With r²SCAN+rVV10, we obtain for Ba3InP3 (Cmce) a modulus of rigidity (G) of 18.0 GPa, a Young's modulus of 47.6 GPa, a negative ratio of transverse to axial strain of 0.32, a mass density of 4.58 g/cc, a bulk modulus B of 44.0 GPa and an A^U of 0.33.
With r2SCAN, we obtain for intermetallic La$_3$Mg$_5$ (Cmmm) a modulus of rigidity (G) of 18.9 GPa, a Young's modulus of 47.9 GPa, a negative ratio of transverse to axial strain of 0.27, a mass density of 3.76 g/cc, a bulk modulus B of 34.2 GPa and an A^U of 3.0.
With r2SCAN, we obtain for Ca2ThSi8O20 (I422) a modulus of rigidity (G) of 52.6 GPa, a Young's modulus of 139 GPa, a negative ratio of transverse to axial strain of 0.32, a mass density of 3.38 g/cc, a bulk modulus B of 127 GPa and an A^U of 0.09. In experiments on Ca2ThSi8O20 (I422), the density is 3.36 g/cm³ (ekanite, single crystal, calculated from X-ray cell).
With r2SCAN, we obtain for YPd$_4$As$_2$ (yttrium palladium arsenide) (P4$_2$/mnm) a modulus of rigidity (G) of 37.7 GPa, a Young's modulus of 104 GPa, a negative ratio of transverse to axial strain of 0.38, a mass density of 9.21 g/cc, a bulk modulus B of 144 GPa and an A^U of 0.32.
Calculations on AgMgGaTe$_3$ (silver magnesium gallium telluride) (Cm) with r²SCAN+rVV10 yield a modulus of rigidity (G) of 14.1 GPa, a Young's modulus of 38.3 GPa, a negative ratio of transverse to axial strain of 0.36, a mass density of 5.17 g/cc, a bulk modulus B of 44.2 GPa and an A^U of 1.1.
With r²SCAN+rVV10, we obtain for Mg(H$_2$SO$_4$)$_2$(HSO$_4$)$_2$ (P2$_1$/c) a modulus of rigidity (G) of 16.6 GPa, a Young's modulus of 40.5 GPa, a negative ratio of transverse to axial strain of 0.22, a mass density of 2.41 g/cc, a bulk modulus B of 20.2 GPa and an A^U of 1.7.
With r2SCAN, we obtain for MgPtSbO$_6$ (P$\bar{3}$1c) a modulus of rigidity (G) of 67.7 GPa, a Young's modulus of 174 GPa, a negative ratio of transverse to axial strain of 0.29, a mass density of 7.12 g/cc, a bulk modulus B of 125 GPa and an A^U of 0.63.
With r2SCAN, we obtain for γ-TiCu (P4/nmm) a modulus of rigidity (G) of 67.1 GPa, a Young's modulus of 174 GPa, a negative ratio of transverse to axial strain of 0.30, a mass density of 6.56 g/cc, a bulk modulus B of 145 GPa and an A^U of 0.68. Experiment gives TiCu (amorphous) a Poisson's ratio of 0.36 (293 K). Experiment gives TiCu (amorphous) a Young's modulus of 98.1 GPa and a density of 6.25 g/cm³.
Calculations on intermetallic Ba$_2$Pt$_3$AgZn$_4$ (P$\bar{4}$m2) with r2SCAN yield a modulus of rigidity (G) of 21.8 GPa, a Young's modulus of 60.0 GPa, a negative ratio of transverse to axial strain of 0.38, a mass density of 9.64 g/cc, a bulk modulus B of 80.7 GPa and an A^U of 0.84.
With r2SCAN, we obtain for intermetallic Mg$_9$InSn$_2$ (P4/mmm) a modulus of rigidity (G) of 26.5 GPa, a Young's modulus of 66.9 GPa, a negative ratio of transverse to axial strain of 0.26, a mass density of 3.57 g/cc, a bulk modulus B of 47.1 GPa and an A^U of 0.07.
With r2SCAN, we obtain for Y$_5$Si$_4$ (yttrium silicide) (P2$_1$/c) a modulus of rigidity (G) of 44.2 GPa, a Young's modulus of 111 GPa, a negative ratio of transverse to axial strain of 0.26, a mass density of 4.39 g/cc, a bulk modulus B of 73.7 GPa and an A^U of 0.60. As measured, Y5Si4 (phase not stated) has a density of 4.51 g/cm³ (X-ray).
Calculations on AuScS$_2$ (gold scandium sulfide) (R$\bar{3}$m) with r2SCAN yield a modulus of rigidity (G) of 18.5 GPa, a Young's modulus of 51.2 GPa, a negative ratio of transverse to axial strain of 0.38, a mass density of 5.59 g/cc, a bulk modulus B of 59.5 GPa and an A^U of 7.0.
With r2SCAN, we obtain for IrSb$_2$ (iridium antimonide) (Pnnm) a modulus of rigidity (G) of 60.1 GPa, a Young's modulus of 156 GPa, a negative ratio of transverse to axial strain of 0.29, a mass density of 10.6 g/cc, a bulk modulus B of 122 GPa and an A^U of 2.7. Measurements on IrSb2 (P21/c) find a density of 10.98 g/cm³ (300 K).
With r2SCAN, we obtain for YMo$_6$Se$_4$S$_4$ (P1) a modulus of rigidity (G) of 27.7 GPa, a Young's modulus of 72.8 GPa, a negative ratio of transverse to axial strain of 0.31, a mass density of 6.20 g/cc, a bulk modulus B of 47.1 GPa and an A^U of 5.1.
Calculations on MoFe$_2$GaN (molybdenum iron gallium nitride) (P4/mmm) with r2SCAN yield a modulus of rigidity (G) of 110 GPa, a Young's modulus of 281 GPa, a negative ratio of transverse to axial strain of 0.28, a mass density of 8.16 g/cc, a bulk modulus B of 212 GPa and an A^U of 0.48.
With r2SCAN, we obtain for intermetallic La$_2$Ag$_4$Ga$_3$Al (P$\bar{4}$m2) a modulus of rigidity (G) of 28.0 GPa, a Young's modulus of 75.5 GPa, a negative ratio of transverse to axial strain of 0.35, a mass density of 7.42 g/cc, a bulk modulus B of 83.0 GPa and an A^U of 1.1.
Calculations on La5BiSe4 (Immm) with r²SCAN+rVV10 yield a modulus of rigidity (G) of 35.0 GPa, a Young's modulus of 90.0 GPa, a negative ratio of transverse to axial strain of 0.28, a mass density of 6.80 g/cc, a bulk modulus B of 69.5 GPa and an A^U of 2.7.
With r2SCAN, we obtain for intermetallic In$_2$Ga$_3$ (R$\bar{3}$m) a modulus of rigidity (G) of 3.6 GPa, a Young's modulus of 10.7 GPa, a negative ratio of transverse to axial strain of 0.46, a mass density of 6.77 g/cc, a bulk modulus B of 48.8 GPa and an A^U of 2.7.
With r2SCAN, we obtain for BaTaSbO$_6$ (P$\bar{3}$1c) a modulus of rigidity (G) of 40.1 GPa, a Young's modulus of 105 GPa, a negative ratio of transverse to axial strain of 0.31, a mass density of 6.26 g/cc, a bulk modulus B of 83.4 GPa and an A^U of 1.5.
Calculations on Y3RhPt2Zn3 (P-62m) with r2SCAN yield a modulus of rigidity (G) of 33.2 GPa, a Young's modulus of 90.5 GPa, a negative ratio of transverse to axial strain of 0.36, a mass density of 9.14 g/cc, a bulk modulus B of 109 GPa and an A^U of 0.26.
With r2SCAN, we obtain for CrW2TeO12 (P1) a modulus of rigidity (G) of 72.9 GPa, a Young's modulus of 159 GPa, a negative ratio of transverse to axial strain of 0.09, a mass density of 6.34 g/cc, a bulk modulus B of 57.2 GPa and an A^U of 1.1.
Calculations on intermetallic Ti$_3$Ir$_2$Ga (P4/mmm) with r2SCAN yield a modulus of rigidity (G) of 86.6 GPa, a Young's modulus of 222 GPa, a negative ratio of transverse to axial strain of 0.28, a mass density of 10.8 g/cc, a bulk modulus B of 169 GPa and an A^U of 0.30.
Calculations on TaRuB (tantalum ruthenium boride) (Pmma) with r2SCAN yield a modulus of rigidity (G) of 155 GPa, a Young's modulus of 399 GPa, a negative ratio of transverse to axial strain of 0.28, a mass density of 13.4 g/cc, a bulk modulus B of 307 GPa and an A^U of 1.3.
With r2SCAN, we obtain for intermetallic Sr$_8$Ca$_2$La (C2/m) a modulus of rigidity (G) of 6.8 GPa, a Young's modulus of 17.5 GPa, a negative ratio of transverse to axial strain of 0.28, a mass density of 2.65 g/cc, a bulk modulus B of 13.5 GPa and an A^U of 3.7.
Calculations on MgRuIrSb (magnesium ruthenium iridium antimonide) (F$\bar{4}$3m) with r2SCAN yield a modulus of rigidity (G) of 92.8 GPa, a Young's modulus of 239 GPa, a negative ratio of transverse to axial strain of 0.29, a mass density of 11.8 g/cc, a bulk modulus B of 187 GPa and an A^U of 0.02.
Calculations on Mg$_2$GaNbN$_4$ (magnesium gallium niobium nitride) (Pmn2$_1$) with r2SCAN yield a modulus of rigidity (G) of 66.2 GPa, a Young's modulus of 173 GPa, a negative ratio of transverse to axial strain of 0.30, a mass density of 4.39 g/cc, a bulk modulus B of 145 GPa and an A^U of 0.13.
Calculations on Y2AgBi4 (P-4m2) with r²SCAN+rVV10 yield a modulus of rigidity (G) of 25.7 GPa, a Young's modulus of 67.9 GPa, a negative ratio of transverse to axial strain of 0.32, a mass density of 9.37 g/cc, a bulk modulus B of 62.5 GPa and an A^U of 0.42.
With r2SCAN, we obtain for MgRu$_2$Si$_2$ (magnesium ruthenium silicide) (I4/mmm) a modulus of rigidity (G) of 57.0 GPa, a Young's modulus of 153 GPa, a negative ratio of transverse to axial strain of 0.34, a mass density of 5.99 g/cc, a bulk modulus B of 158 GPa and an A^U of 1.0.
With r2SCAN, we obtain for intermetallic V$_4$WRh$_5$ (Pmmm) a modulus of rigidity (G) of 105 GPa, a Young's modulus of 275 GPa, a negative ratio of transverse to axial strain of 0.31, a mass density of 10.9 g/cc, a bulk modulus B of 242 GPa and an A^U of 1.5.
With r²SCAN+rVV10, we obtain for γ-PdCl$_2$ a modulus of rigidity (G) of 13.6 GPa, a Young's modulus of 35.1 GPa, a negative ratio of transverse to axial strain of 0.29, a mass density of 4.53 g/cc, a bulk modulus B of 21.8 GPa and an A^U of 3.5. Experiment gives PdCl2 (orthorhombic, Pnnm) a density of 4 g/cm³ (291 K).
Calculations on HfP2O7 (Pa-3) with r2SCAN yield a modulus of rigidity (G) of 54.4 GPa, a Young's modulus of 145 GPa, a negative ratio of transverse to axial strain of 0.33, a mass density of 3.91 g/cc, a bulk modulus B of 141 GPa and an A^U of 0.58. In the lab, it shows a density of 4.278 g/cm³ (X-ray).
Calculations on intermetallic SrCaAuAl (Amm2) with r2SCAN yield a modulus of rigidity (G) of 11.9 GPa, a Young's modulus of 31.9 GPa, a negative ratio of transverse to axial strain of 0.34, a mass density of 4.98 g/cc, a bulk modulus B of 33.9 GPa and an A^U of 2.9.